DFT-r2SCAN predicts that Mg5Pd2Ag in Pbam has a minimum magnesium–silver bond distance d_min of 2.71 Å and a minimum magnesium–palladium bond distance d_min of 2.78 Å.
r2SCAN+rVV10 gives C10H24Br3HgN in P-1 a minimum hydrogen–carbon bond distance d_min of 1.09 Å, a minimum nitrogen–carbon bond distance d_min of 1.51 Å and a minimum mercury–bromine bond distance d_min of 2.56 Å.
DFT-r2SCAN gives triclinic ordered Ag2Te0.75Se0.25 in P1, triclinic a minimum silver–selenium bond distance d_min of 2.64 Å and a minimum silver–tellurium bond distance d_min of 2.75 Å.
DFT-r2SCAN gives tetragonal Mg3Zr in P4/nmm, tetragonal a distance between nearest magnesium atoms of 3.09 Å and a distance between nearest zirconium atoms of 3.09 Å.
DFT-r2SCAN predicts that tetragonal CaAu9Al2 in I4_1/amd, tetragonal has a minimum gold–aluminum bond distance d_min of 2.66 Å, a distance between nearest gold atoms of 2.73 Å and a minimum calcium–gold bond distance d_min of 3.32 Å.
DFT-r2SCAN predicts that tetragonal Sc2FePt9 in P4/mmm, tetragonal has a minimum iron–platinum bond distance d_min of 2.74 Å, a distance between nearest platinum atoms of 2.74 Å and a minimum scandium–platinum bond distance d_min of 2.79 Å.
DFT-r2SCAN gives Na2ReN3 in Cmc21 a minimum rhenium–nitrogen bond distance d_min of 1.75 Å and a minimum sodium–nitrogen bond distance d_min of 2.38 Å.
DFT-r2SCAN predicts that cubic Pd3In8Ga in Pm-3m, cubic has a minimum palladium–indium bond distance d_min of 2.78 Å and a minimum indium–gallium bond distance d_min of 2.84 Å.
r2SCAN+rVV10 gives monoclinic La4ScTe7 in Cm, monoclinic a minimum scandium–tellurium bond distance d_min of 2.93 Å and a minimum lanthanum–tellurium bond distance d_min of 3.12 Å.
DFT-r2SCAN gives ZrFeAl in Amm2 a distance between nearest iron atoms of 2.48 Å, a minimum iron–aluminum bond distance d_min of 2.51 Å, a minimum zirconium–aluminum bond distance d_min of 2.94 Å and a minimum zirconium–iron bond distance d_min of 2.95 Å.
r2SCAN+rVV10 gives monoclinic Tl5Cd2Cl12 in C2/m, monoclinic a minimum thallium–chlorine bond distance d_min of 2.57 Å and a minimum cadmium–chlorine bond distance d_min of 2.60 Å.
DFT-r2SCAN predicts that BaMg2Rh in Cmcm has a minimum magnesium–rhodium bond distance d_min of 2.73 Å and a minimum barium–rhodium bond distance d_min of 3.16 Å.
DFT-r2SCAN predicts that tetragonal SrIr2GaGe in P4/nmm, tetragonal has a minimum iridium–germanium bond distance d_min of 2.49 Å, a minimum iridium–gallium bond distance d_min of 2.54 Å and a minimum strontium–iridium bond distance d_min of 3.24 Å.
DFT-r2SCAN predicts that hexagonal YHfPd4Al2 in P-6m2, hexagonal has a minimum palladium–aluminum bond distance d_min of 2.59 Å, a minimum hafnium–palladium bond distance d_min of 2.84 Å and a minimum yttrium–palladium bond distance d_min of 2.95 Å.
r2SCAN+rVV10 predicts that orthorhombic Sr8Bi2Sb3 in Cmmm, orthorhombic has a minimum strontium–antimony bond distance d_min of 3.28 Å and a minimum strontium–bismuth bond distance d_min of 3.34 Å.
DFT-r2SCAN gives hexagonal TmMn6Sn6 in P6/mmm, hexagonal a minimum manganese–tin bond distance d_min of 2.76 Å and a minimum thulium–tin bond distance d_min of 3.06 Å.